* Nb3Ru (Pm-3n), under uniaxial strain of +1% in the [111] direction: WC calculated electronic band gap 0.00 eV
* Au7Pt (I4/mmm): PET-OMat-S (machine-learned potential) K0 149 GPa